DFT results

crystal, space group, case, functional, result
YbCd2, P63/mmc, "(10-10) surface, 10.2 Å film", GGA-PBEsol, WF 3.33 eV
Ba5SrS4O2, C2/m, -, HSE, electron effective mass m* 0.50 mₑ
VTiO4, "Pmma, no. 51", "(100)-oriented surface, 3.8 Å thick film", r2SCAN+D3(BJ)-ATM, net spin moment 0.17 μ_B/atom
ZrSnO3, "R-3, no. 148", "sheet, 3-layer slab", LDA, E_vac − E_VBM 5.09 eV
Sc2Sr2BaO6, "I4/mmm, no. 139", "neutral point defect Sc_{Sr}, periodic cell with 33 atoms", r²SCAN, computed highest occupied to lowest unoccupied eigenvalue gap 0.000 eV
CuMgP, "F-43m, no. 216", "(110)-oriented surface, 8.2 Å thick film", GGA-PBEsol, E_vac − E_VBM 3.47 eV
Pt2Ir7La3, "C2/m, no. 12", "point defect Hf_{La} (16-fold site), substitution level 1/9", GGA-PBEsol, substitutional energy 0.10 eV
SrNiO3, P63mc, "(10-10) surface, 18.5 Å film", GGA-PBEsol, electron affinity (EA) 3.08 eV